DFT results

Zr-Ag-In compound Zr6AgIn [Pm-3] / PET-MAD-S 1.6 (machine-learned potential) (remark: without LO-TO splitting) / highest zone-center phonon: 198 cm-1
SnPbS4 (tin lead sulfide) [I422] / DFT (r2SCAN) / volume: 23.2 Å³/atom
Ga4CO4 [I-4], uniaxial strain ε = +1% along [110] / DFT (PBEsol) / lowest optical phonon at the zone centre (negative if imaginary): 151.0 cm⁻¹ / mean electronic relative permittivity: 4.478 / long-wavelength refractive index (mean over directions): 2.116
Cd3ZnSe4 (cadmium zinc selenide) [Amm2] / DFT-LDA / volume: 25.8 Å³/atom